Within PBE0-D3(BJ)//ωB97X-D3(BJ), the gas-phase DEA process e⁻ + V(SH) → V + SH⁻ (remark: not checked against measurements; a ground state's spin is unsure) is found to have a thermodynamic threshold energy at 0 K of 1.43 eV.